First-principles data

## nickel gallium silicide (Ni9GaSi2) (P4/mmm, no. 123)
r²SCAN results
average QTAIM atomic volume of Ni: 10.6 Å3
average QTAIM atomic volume of Ga: 10.8 Å3
average QTAIM atomic volume of Si: 10.7 Å3

## nickel palladium selenide (Ni3Pd2Se8) (C2/m, no. 12)
r²SCAN results
average QTAIM atomic volume of Ni: 10.7 Å3
average QTAIM atomic volume of Pd: 17.8 Å3
average QTAIM atomic volume of Se: 22.5 Å3

## Cs3RbK4Br8 (R-3m)
r2SCAN+rVV10 results
average QTAIM atomic volume of Cs: 39.8 Å3
average QTAIM atomic volume of Rb: 30.6 Å3
average QTAIM atomic volume of K: 22.6 Å3
average QTAIM atomic volume of Br: 48.4 Å3

## V2P (P-62m)
r²SCAN results
average QTAIM atomic volume of V: 10.2 Å3
average QTAIM atomic volume of P: 17.0 Å3

## lanthanum plutonium tantalum nitride (La2PuTaN5) (Cmc21, no. 36)
r²SCAN results
average QTAIM atomic volume of La: 19.0 Å3
average QTAIM atomic volume of Pu: 16.4 Å3
average QTAIM atomic volume of Ta: 11.5 Å3
average QTAIM atomic volume of N: 14.6 Å3

## actinium mercury oxide (Ac2HgO2) (I4/mmm, no. 139)
r2SCAN+rVV10 results
average QTAIM atomic volume of Hg: 42.2 Å3
average QTAIM atomic volume of Ac: 24.9 Å3
average QTAIM atomic volume of O: 15.1 Å3

## mercury indium selenide (HgIn2Se3) (C2/m, no. 12)
r2SCAN+rVV10 results
average QTAIM atomic volume of Hg: 27.1 Å3
average QTAIM atomic volume of In: 20.8 Å3
average QTAIM atomic volume of Se: 36.1 Å3

## Ag2 S1 Sn1 Te3 Zn1 (Cm, no. 8)
r2SCAN+rVV10 results
average QTAIM atomic volume of Ag: 24.0 Å3
average QTAIM atomic volume of Zn: 16.3 Å3
average QTAIM atomic volume of Sn: 24.4 Å3
average QTAIM atomic volume of Te: 38.8 Å3
average QTAIM atomic volume of S: 27.2 Å3

## intermetallic Cu3Ag (Cmcm, no. 63)
r²SCAN results
average QTAIM atomic volume of Cu: 12.0 Å3
average QTAIM atomic volume of Ag: 15.7 Å3

## platinum iridium sulfide (PtIrS4) (C2/m, no. 12)
r2SCAN+rVV10 results
average QTAIM atomic volume of Pt: 15.9 Å3
average QTAIM atomic volume of Ir: 15.5 Å3
average QTAIM atomic volume of S: 18.3 Å3

## Rh2GeP (P21/c)
r²SCAN results
average QTAIM atomic volume of Rh: 15.2 Å3
average QTAIM atomic volume of Ge: 13.9 Å3
average QTAIM atomic volume of P: 13.4 Å3

## intermetallic La18Co28In3 (I4/mmm, no. 139)
r²SCAN results
average QTAIM atomic volume of La: 24.0 Å3
average QTAIM atomic volume of Co: 16.3 Å3
average QTAIM atomic volume of In: 39.0 Å3

## hafnium copper sulfide (Hf4Cu2S) (C2/m, no. 12)
r²SCAN results
average QTAIM atomic volume of Hf: 16.7 Å3
average QTAIM atomic volume of Cu: 19.9 Å3
average QTAIM atomic volume of S: 19.8 Å3

## YCo2Al10 (Cmcm)
r²SCAN results
average QTAIM atomic volume of Y: 15.4 Å3
average QTAIM atomic volume of Co: 26.1 Å3
average QTAIM atomic volume of Al: 13.0 Å3

## intermetallic Ba3Pt2 (R-3m, no. 166)
r2SCAN+rVV10 results
average QTAIM atomic volume of Ba: 39.6 Å3
average QTAIM atomic volume of Pt: 40.1 Å3

## intermetallic NiPtZn (C2/m, no. 12)
r²SCAN results
average QTAIM atomic volume of Ni: 11.0 Å3
average QTAIM atomic volume of Pt: 17.8 Å3
average QTAIM atomic volume of Zn: 10.3 Å3

## C3H15Cl3MnNO3P (P21, no. 4)
r2SCAN+rVV10 results
average QTAIM atomic volume of Cl: 31.9 Å3

## nickel iridium boride (Ni3Ir2B2) (C2/m, no. 12)
r²SCAN results
average QTAIM atomic volume of Ni: 9.3 Å3
average QTAIM atomic volume of Ir: 15.2 Å3
average QTAIM atomic volume of B: 6.5 Å3

## Sc2C (P63/mmc)
r²SCAN results
average QTAIM atomic volume of Sc: 17.3 Å3
average QTAIM atomic volume of C: 19.0 Å3

## intermetallic NbCo4Ru (F-43m, no. 216)
r²SCAN results
average QTAIM atomic volume of Nb: 13.0 Å3
average QTAIM atomic volume of Co: 11.1 Å3
average QTAIM atomic volume of Ru: 16.6 Å3

## lead bismuth manganese oxide (PbBiMnO6) (P-31c, no. 163)
r²SCAN results
average QTAIM atomic volume of Pb: 17.7 Å3
average QTAIM atomic volume of Bi: 13.0 Å3
average QTAIM atomic volume of Mn: 6.7 Å3
average QTAIM atomic volume of O: 13.3 Å3

## C23H14Br2O (P-1, no. 2)
r2SCAN+rVV10 results
average QTAIM atomic volume of C: 10.5 Å3
average QTAIM atomic volume of H: 6.6 Å3
average QTAIM atomic volume of O: 18.8 Å3
average QTAIM atomic volume of Br: 36.0 Å3

## PdAu2Zn4 (Cmmm)
r²SCAN results
average QTAIM atomic volume of Pd: 18.3 Å3
average QTAIM atomic volume of Au: 20.9 Å3
average QTAIM atomic volume of Zn: 13.4 Å3

## C18H30N4S2 (P-1, no. 2)
r2SCAN+rVV10 results
average QTAIM atomic volume of C: 8.8 Å3
average QTAIM atomic volume of H: 6.9 Å3
average QTAIM atomic volume of N: 13.6 Å3
average QTAIM atomic volume of S: 27.2 Å3

## intermetallic Dy4Co3Ga16 (P4/mmm, no. 123)
r²SCAN results
average QTAIM atomic volume of Dy: 16.1 Å3
average QTAIM atomic volume of Co: 14.2 Å3
average QTAIM atomic volume of Ga: 17.7 Å3

## strontium rhodium arsenide (Sr3Rh6As5) (Pmmn, no. 59)
r²SCAN results
average QTAIM atomic volume of Sr: 17.3 Å3
average QTAIM atomic volume of Rh: 19.0 Å3
average QTAIM atomic volume of As: 20.0 Å3

## intermetallic Pd2CuZn3Ga3 (P-62m, no. 189)
r²SCAN results
average QTAIM atomic volume of Pd: 17.7 Å3
average QTAIM atomic volume of Cu: 13.5 Å3
average QTAIM atomic volume of Zn: 12.8 Å3
average QTAIM atomic volume of Ga: 14.2 Å3

## intermetallic YPd9Ga2 (P4/mmm, no. 123)
r²SCAN results
average QTAIM atomic volume of Y: 13.0 Å3
average QTAIM atomic volume of Pd: 16.6 Å3
average QTAIM atomic volume of Ga: 12.1 Å3

## calcium indium phosphide (Ca11InP9) (Iba2, no. 45)
r²SCAN results
average QTAIM atomic volume of Ca: 14.2 Å3
average QTAIM atomic volume of In: 20.6 Å3
average QTAIM atomic volume of P: 34.6 Å3

## yttrium indium telluride (YIn3Te6) (P21/m, no. 11)
r2SCAN+rVV10 results
average QTAIM atomic volume of Y: 16.6 Å3
average QTAIM atomic volume of In: 20.3 Å3
average QTAIM atomic volume of Te: 38.7 Å3

## cobalt rhenium oxide (CoRe2O8) (P-3m1, no. 164)
r2SCAN+U+rVV10 results
average QTAIM atomic volume of Co: 8.8 Å3
average QTAIM atomic volume of Re: 11.6 Å3
average QTAIM atomic volume of O: 16.8 Å3

## rhodium hafnium telluride (RhHfTe4) (P2/m, no. 10)
r2SCAN+rVV10 results
average QTAIM atomic volume of Rh: 17.6 Å3
average QTAIM atomic volume of Hf: 14.5 Å3
average QTAIM atomic volume of Te: 34.1 Å3